Computed values

Crystal & Space group & System & Method & Result \\
\hline
nickel scandium oxide Ni₂Sc₂O₅ & No. 63 & - & r2SCAN+U & formation energy -2.66 eV atom⁻¹ \\
rhenium manganese carbide ReMn₃C & No. 221 & - & r2SCAN & mean atomic volume 12.0 Å³/atom \\
copper manganese oxide Cu₅MnO₄ & No. 123 & - & r2SCAN+U & largest atomic magnetic moment 3.32 Bohr magnetons; saturation magnetization 0.00 T; absolute spin polarisation at the Fermi level 0.00 %; E(lowest non-FM order) − E(FM) -61 meV per magnetic atom \\
ε-Fe₃Ge & - & (112̄0) surface plane & r2SCAN & E_vac − E_F 4.20 eV \\